| Crystal | Symmetry | System | Functional | Remark | Result |
|---|---|---|---|---|---|
| CH<sub>3</sub>N(CH<sub>2</sub>)NH on the (111) surface of platinum | - | - | rev-vdW-DF2 | - | shortest interfacial C–Pt bond, adsorbate C to surface Pt 2.07 Å; shortest interfacial N–Pt bond, adsorbate N to surface Pt 2.07 Å; longest C–N bond in the adsorbed species 1.50 Å; d_N–N of the adsorbed species 1.46 Å |
| monoclinic zirconia | P2<sub>1</sub>/c, monoclinic | N–Hf defect pair (N<sub>O</sub>–Hf<sub>Zr</sub>), charge -1, on the O site with 4 Zr at 2.15 to 2.27 Å, atom: Hf with 6 O at 2.07 to 2.27 Å and 1 N at 2.18 Å, part of the defect | HSE06 ΔSCF on r2SCAN geometries | such values missed their lab check, which had only other elements; the frozen core may make Hf's shifts 10 to 20% too large | Hf 4f BE shift referenced to the hafnium-on-zirconium defect with charge 0 -0.47 eV |
| Rh-atom interstitial in amorphous SiCN:H film material with hydrogen concentration of 21 at.% | - | charge +3, Fermi level at mid-gap, mean over cells' lowest sites | r2SCAN+rVV10 on r2SCAN geometries | not checked against measurements; the glass is a bond-switching model; the guest binds to a flaw of the glass in some cells | solution energy relative to bulk Rh 3.25 eV; solution energy relative to an isolated Rh atom -2.54 eV |
| MgZnO2 | Pmc21 | Fe on Zn's site, an ordered alloy | DD-RSH-CAM | this method missed its lab check on levels | 0–0 transition energy for hole capture starting from charge state 0 4.62 eV; lattice relaxation energy for hole capture by the 0 charge state 1.30 eV; mean energy of the phonons coupled to hole capture by a centre of charge 0 71 meV; S (Huang–Rhys, lower bound) for h⁺ capture at q = 0 18.2; classical hole capture barrier from the configuration coordinate diagram (initial charge 0) 2.13 eV; emission peak energy for radiative hole capture in charge state 0 3.32 eV |
| a rearranged form of fluorinated α-Al2O3(1-102), with terminal F and bridging F, after adsorbing 6.6 HF per nm² | - | 1.22 nm² cell | r2SCAN+rVV10 | a rebuilt layer, which a real surface needn't reach | initial-state mean Bader charge of the surface oxygen atoms that go on to bond 1 added H -1.71 e; avg. Bader partial charge, surface O carrying 1 added H, after modification -1.50 e; initial mean bond distance to back-bonded Al neighbors, intact bonds, for surface O that takes up 1 added H 1.767 Å; mean d(O–Al) of intact back bonds, post-modification, surface O with 1 added H 1.917 Å |
| interstitial H in the near-interface region of the HfO<sub>2</sub>/GaN(0001) system | - | 1.0 Å into the amorphous HfO2 from interface 1, the Ga face, (0001), of GaN against HfO2, bonded to 1 O at charge +1, bonded to 2 Hf at charge -1 | hybrid DFT (HSE06) | one site in one model; not converged with the cell's size; this method missed its lab check | E<sub>t</sub> − E<sub>v</sub> (+1/-1), GaN 2.63 eV; trap depth below the GaN conduction band edge, +1/-1 transition 0.58 eV; (+1/-1) charge transition level above the VBM of amorphous HfO<sub>2</sub> 3.63 eV; depth of the (+1/-1) defect level below the conduction band edge of amorphous HfO<sub>2</sub> 1.93 eV |
| wurtzite CdSe (P63mc) with an I-for-Se substitution level of 2.78%, 4.9×10²⁰ per cm³ | - | periodic array of neutral dopants, at the undoped r2SCAN+rVV10 lattice, no spin-orbit coupling | TASK on r2SCAN geometries | not checked against measurements | ε<sub>F</sub> − ε<sub>c</sub> for rigid undoped-host bands at matched electron concentration 0.955 eV; DOS at the Fermi level in the rigid-band approximation (undoped host, same electron density) 1.1e+21 per eV per cm³ |
| Cr-doped zinc-blende GaN (8.33% of cations replaced) | - | stress-free, one quasi-random Ga44Cr4N48 cell | HSE06 on r2SCAN+rVV10 geometries | not checked against measurements | ΔE vs. wurtzite (B4) 15.1 meV per formula unit |
| tetragonal strontium titanate | I4/mcm, tetragonal | Tc dopant on a Ti site, charge 0, spin 3/2, about C1 symmetry, nucleus: O with 1 Tc at 1.97 Å, 1 Ti at 1.99 Å and 3 Sr at 2.65 to 2.77 Å, 1.97 Å from the atom with the most spin | r2SCAN on HSE06 geometries | some of the distortion may be the host's own | electric quadrupole interaction constant eQV_zz/h of O-17 -2.84 MHz; Voronoi atomic spin population ρ 0.115 electrons |
| CCCHO on the (100) surface of iridium | - | - | rev-vdW-DF2 | this method missed its lab check | ΔE<sub>form</sub> with CH<sub>4</sub>, H<sub>2</sub>O and H<sub>2</sub> gases as the energy reference 3.65 eV |
| diffusive transport of carbon along the Σ5[001](210) symmetric tilt GB in molybdenum (bcc) | - | - | RPBE | the same calculation in r2SCAN missed its lab check | energy of substitutional C relative to the lowest-energy C configuration there 0.20 eV; ΔE(C_i) relative to the most stable C state there 0.00 eV |
| dimolybdenum nitride | I4<sub>1</sub>/amd, tetragonal | freestanding (100) thin film (t = 0.21 nm), 1 atomic layer, 300 K, current along [001] | RPBE on rescaled r2SCAN geometries | not checked against measurements | ballistic conductance per unit width at E − E<sub>F</sub> = -0.2 eV 2.61 G₀/nm; ballistic conductance per unit width at E − E<sub>F</sub> = -0.1 eV 2.78 G₀/nm; ballistic conductance per unit width at E − E<sub>F</sub> = +0.1 eV 1.74 G₀/nm; ballistic conductance per unit width at E − E<sub>F</sub> = +0.2 eV 1.16 G₀/nm |
| gaseous chlorodimethylaluminium (AlMe2Cl) | - | C atom (bonded to 3 H and Al; one of 2 alike), isolated molecule | CCSD(T) with a fixed core hole on r2SCAN+rVV10 geometries | its lab check passed, but lacked some of these elements | C 1s CLS relative to C coordinated to 4 H in an isolated CH<sub>4</sub> molecule -0.98 eV |
| alpha-quartz silica | P3<sub>2</sub>21, trigonal | H–Al defect pair (H<sub>i</sub>–Al<sub>Si</sub>), net spin 1 μB at charge +1 and 0 μB at charge 0 | DFT (r2SCAN) | one charge would lose its carrier to a band; depends on the cell's size; this method missed its lab check | (+/0) charge transition level above the VBM -0.15 eV; (+/0) charge transition level below the CBM 6.76 eV |
| InAlP2 (P-4m2) with S on 3.12% of the P sites (6.8×10²⁰ cm⁻³) | - | ordered alloy, periodic array of neutral dopants, at the undoped r2SCAN lattice, no spin-orbit coupling | HSE06 on r2SCAN geometries | not checked against measurements; the sampled k-points may miss some valleys | Fermi level relative to the conduction band minimum of the undoped host at the same electron concentration with a jellium background 0.309 eV |
| 4H-SiC | P63mc | B on Si's site next to interstitial C, in its lowest form at each charge | DD-r2SCAN | not checked against measurements | relaxation volume ΔV<sub>rel</sub> of the -1 charge state, Fermi energy at the valence band edge 2.1 Å^3; Ω<sub>rel</sub> for q = -1 with E<sub>F</sub> at the conduction-band minimum 1.7 Å^3; change in formation energy per unit tensile biaxial strain in the (001) plane for charge state -1 with the Fermi level at the valence band maximum 22 meV/%; lowest slope of formation energy vs. tensile strain among defect orientations, uniaxial stress along [100], charge -1, Fermi level at the valence band maximum -58 meV/%; strain coefficient of the formation energy (tension positive) for uniaxial loading along [100] with free lateral relaxation, most positive over orientations, charge -1, Fermi level at E<sub>V</sub> 141 meV/% |
| In-Zn-O in the amorphous phase (In:Zn at. ratio 1:5) | - | O atom (bonded to 4 Zn; 3.85 Å from the defect) at an O vacancy holding two H (charge +2; as one H on metal and a hydroxyl; the missing O was bonded to 2 In and 2 Zn; nearest metals Zn at 1.8 Å, In at 2.4 Å, In at 2.4 Å, Zn at 2.8 Å and Zn at 3.6 Å) | HSE06 on r2SCAN geometries | such values missed their lab check; a learned potential made the glass | ¹⁷O quadrupolar coupling constant C_Q 5.53 MHz |
| a 4-layer stack of GaS in AbbA CaaC AbbA BccB stacking | - | sites lettered from the bottom, anions in capitals | rev-vdW-DF2 | not checked against measurements | calculated energy gap 1.75 eV |
| the reaction CpH* → (Cp)* + H* on Al-terminated D023-ZrAl3(110) | - | - | r2SCAN+rVV10//rev-vdW-DF2 | not checked against measurements | ΔE of reaction with adsorbates at infinite separation -0.28 eV |
| disilicon dinitride oxide | Cmc2<sub>1</sub>, orthorhombic | vacancy–Al defect pair (Va<sub>N</sub>–Al<sub>Si</sub>), in its lowest form at each charge | hybrid DFT (HSE06) | not checked against measurements | (0/-) charge transition level above the VBM 4.16 eV; pressure coefficient of the energy separation from the VBM up to the (0/-1) level 35 meV/GPa; shift per unit pressure of the (0/-1) trap depth measured from the conduction band edge, E<sub>C</sub> − E<sub>T</sub> 23 meV/GPa |
| the gas-phase protolysis Hf(CH3O)Cl3 + CH3OH → Hf(CH3O)2Cl2 + HCl | - | - | ωB97M-V//ωB97X-D3(BJ) | this method missed its lab check on transition metals' reaction enthalpies | ΔH of reaction at 298 K 9.0 kJ mol⁻¹; reaction free energy ΔG at 100 °C and 1 bar 13.7 kJ mol⁻¹; reaction free energy ΔG at 200 °C and 1 bar 15.5 kJ mol⁻¹; reaction free energy ΔG at 300 °C and 1 bar 17.3 kJ mol⁻¹; reaction free energy ΔG at 400 °C and 1 bar 19.1 kJ mol⁻¹ |
| C on Si's site near the interface of nitrided SiO2 on the polar faces of 4H-SiC | - | 0.9 Å into the amorphous SiO2 from interface 2, the C face, (000-1), of 4H-SiC against nitrided SiO2, at a site bonded to 1 C + 3 O | hybrid DFT (HSE06) | one site in one model; its depth differs with its charge | total spin magnetization in charge state +1 1 μB; C–O bond length, the shortest bond of the C atom, in charge state +1 1.267 Å; net atomic charge on the C atom from IAO population analysis, charge state +1 0.81 e; maximum on-site spin moment from Hirshfeld partitioning, on C, charge state +1 0.63 μB |
| fluorinated monoclinic HfO2(-111), with 18.3 F per nm² | - | one impact of a neutral 50 eV Ar atom, incident along the normal, on a line that passes 1.88 Å from F 1.8 Å above the top and 1.18 Å from F 1.2 Å above the top, slab at 0 K | r2SCAN molecular dynamics | not checked against measurements; one trajectory, not a mean | reflected Ar kinetic energy 2.43 eV; Ar energy retention on reflection 4.9 %; kinetic energy of the F ejected from the front 2.27 eV; exit angle of the F ejected from the front (from the normal) 4 degrees; polar emission angle of reflected argon, measured from the target normal 37 degrees; angle between the incident and final velocities of the scattered Ar 143 degrees |
| reactant complex of the gas-phase abstraction Al(CH3CH(CH3)O)(CH3)2 + Cl → Al(CH3C(CH3)O)(CH3)2 + HCl | - | doublet | PBE0-D3(BJ)//ωB97X-D3(BJ) | not checked against measurements | H(298 K) − ΣH(free reactants, 298 K) -198.3 kJ mol⁻¹ |